Simulation summary

## Ru(0001) with one hcp-bound O atom per four top-layer Ru atoms (2×2 periodicity), surface Ru atom (bonded to H, O and 9 Ru; 1.1 Å below the adsorbate-free surface's top heavy atom; one of 2 alike) beside the adsorbed product of the step Ru(dmbd)(CO)3 → C9H9O3Ru* + H* (Ru(dmbd)(CO)3 dissociates at a C-H bond of one of the diene's methyls; dmbd = 2,3-dimethylbutadiene), coverage 0.99 per nm²
PBEsol ΔSCF on r2SCAN+rVV10 geometries results
remark: its lab check passed, but had no case like this; the product may have lower forms
Ru 3d5/2 XPS peak position on a Fermi-referenced binding-energy scale calibrated with one measured line: 280.04 eV
Ru 3d5/2 relative binding energy (substrate line set to zero): 0.04 eV

## pristine RuAl (110) facet, surface Ru atom (bonded to 6 Al and 4 Ru, and to 2 Cl of the adsorbate; 0.1 Å above the adsorbate-free surface's top heavy atom) beside reacted Si2Cl6 (split into Cl3Si2 (on Ru) and 3 × Cl (on Al and Ru)), coverage 1.00 per nm²
PBEsol ΔSCF on r2SCAN+rVV10 geometries results
remark: its lab check passed, but had no case like this; its calibration, in a metal, may not carry over; other products may be lower
Ru 3d5/2 XPS peak position on a Fermi-referenced binding-energy scale calibrated with one measured line: 278.98 eV